DFT results

With r2SCAN+rVV10 on r2SCAN geometries, we obtain for one impact of a neutral 25 eV He atom on adsorbate-free W(100) (incident along the normal, on a line that passes 0.42 Å from W at the top and 1.76 Å from W 1.5 Å below the top, slab at 0 K, at the moment of the greatest force on the projectile) (remark: not checked against measurements; one trajectory, not a mean) a potential energy referenced to the undisturbed surface and a distant projectile of 21.15 eV.